In₂RuMg₈ [Immm, No. 71] by r2SCAN → Ru 4d partial density of states at the Fermi level per eV per Ru atom 0.87, In 5s partial density of states at the Fermi level per eV per In atom 0.042, In 5p partial density of states at the Fermi level per eV per In atom 0.87
CePt3B [P4mm] by r2SCAN → Ce 5d partial density of states at the Fermi level per eV per Ce atom 0.21, Ce 4f partial density of states at the Fermi level per eV per Ce atom 1.59, Pt 5d partial density of states at the Fermi level per eV per Pt atom 0.081, B 2p partial density of states at the Fermi level per eV per B atom 0.11